DFT results

crystal; system; method; remark; result
amorphous gallium-zinc oxide (1:1 Ga:Zn); "Ga atom (bonded to 4 O; 3.41 Å from the defect) at an O vacancy holding two H (charge 0; as two H on metals; the missing O was bonded to 2 Ga and 2 Zn; nearest metals Ga at 1.9 Å, Zn at 2.3 Å, Zn at 2.7 Å, Zn at 3.0 Å and Ga at 3.0 Å)"; HSE06 on r2SCAN geometries; "such values missed their lab check; a learned potential made the glass"; NQCC C_Q for Ga-71 20.0 MHz
amorphous InGaZnO_x (In/Ga/Zn molar ratio 4/2/3); "Ga atom (bonded to 5 O; 3.15 Å from the defect) at interstitial H (charge -1; as a hydroxyl; nearest metals Ga at 2.3 Å, Zn at 2.5 Å, Zn at 2.5 Å, Zn at 2.5 Å and Ga at 2.6 Å)"; r2SCAN; "such values missed their lab check; a learned potential made the glass; it may ionize in a larger cell; metals trap two of the electrons, and in HSE06 such forms are almost never as stable as charge +1"; "NQCC C_Q for Ga-71 26.5 MHz; asymmetry parameter of the nuclear quadrupole interaction 0.26"
amorphous In-Ga-Zn oxide (In:Ga:Zn = 1:2:1); "Ga atom (bonded to 4 O and 1 H; to 5 O without the defect; 2.06 Å from the defect) at interstitial H (charge -1; as H on metal; nearest metals Zn at 1.5 Å, Ga at 2.1 Å, In at 3.3 Å, Zn at 3.4 Å and Ga at 3.5 Å)"; r2SCAN; "such values missed their lab check; a learned potential made the glass; usually not the lowest form at this charge; includes a lasting rearrangement of the glass"; "NQCC C_Q for Ga-71 -10.9 MHz; asymmetry parameter of the nuclear quadrupole interaction 0.76"
amorphous In-Ga-Zn oxide (In:Ga:Zn = 1:3:2); Ga atom (bonded to 5 O at 1.84 to 2.08 Å) (the lower in coupling of 2 such), defect-free, quenched sample 3; r2SCAN with semicore states; "such values missed their lab check; a learned potential made the glass; the sign means little, as η is near 1"; NQCC C_Q for Ga-71 -12.6 MHz